{"formula": "GeO", "case": "sheet", "xc": "PBE", "CBM depth below vacuum [eV]": 2.80}
{"formula": "VMnZn6", "sg": "P4/mmm", "case": "-0.8% biaxial strain in the (001) plane", "xc": "LDA", "magnetic moment [μB per atom]": 0.18}